At the DFT (r2SCAN) level, the Ti_Mg defect (site 2 of 2) in beta-magnesium molybdate (C2/m, no. 12) (1 out of 4) shows a net spin magnetic moment per cell of 1.999 μB, a maximum local spin moment of 0.776 μB and a median optical transition energy E_med of 1.007 eV. At the DFT (PBEsol) level, the v_Ag (q = 0) defect in tetragonal AgAu2 (I41/amd, no. 141) (Au-rich limit, 24-atom supercell) shows an E_form of 0.68 eV. According to DFT-LDA, the (0 1 0) surface of orthorhombic InSnAgSe3 (Cmcm, no. 63) (thickness t = 13.4 Å) has a theoretical direct gap Eg,dir of 0.837 eV. According to DFT (PBEsol), the (1 0 0) surface of tetragonal Sn3AuBa (I4mm, no. 107) (thickness t = 5.0 Å) has a theoretical bandgap energy of 0.00 eV. At the PBEsol+D3 level, a film with its surfaces parallel to the (0001) planes of CuAg3 (~9 Å thick) shows a density of states within about 0.2 eV of the Fermi energy of 0.229 states/eV per atom. At the hybrid DFT (HSE06) level, the (11-20) surface of hexagonal Pt2SrGe (P63/mmc, no. 194) (thickness t = 10.8 Å) (remark: doubtful: it includes the strain energy of another functional's geometry) shows a γ_surf of 0.98 J/m². According to r2SCAN+D3(BJ), monoclinic PtSn2VS8 (Cm, no. 8) has a density of states within about 0.4 eV of the Fermi energy of 0.209 states/eV per atom, a spin polarization P close to the Fermi level of 57.80 % and a maximum local spin moment of 1.160 μB. According to DFT (r2SCAN), monoclinic MoTi7CN3 (Cm, no. 8) has a density of states within about 0.4 eV of the Fermi energy of 0.460 states/eV per atom.